{"formula": "a-HfO2 slab with 6.7 surface OH per nm²", "case": "tris(dimethylamino)(methyl)silane adsorbed, supercell area of 1.19 nm²", "xc": "r²SCAN+rVV10", "remark": "one patch of a glass that a learned potential made", "shortest distance from the molecule's N to the surface's H [Å]": 1.74, "net Bader charge of the adsorbed molecule [e]": 0.08}
{"formula": "a-TiO2 slab with 4.1 surface OH per nm²", "case": "tetrakis(dimethylamido)hafnium adsorbed on a full inhibitor layer of (dimethylamino)trimethylsilane (bound by SiMe3(NMe2) + H* → SiC3H9* + C2H7N; 3.4 per nm²), less one molecule per cell,, supercell area of 1.46 nm²", "xc": "r²SCAN+rVV10", "remark": "one patch of a glass that a learned potential made", "shortest distance from the molecule's N to the surface's H [Å]": 1.55, "height of the precursor's Hf above the undisturbed layer's top heavy atom [Å]": 0.8, "net Bader charge of the adsorbed molecule [e]": 0.12}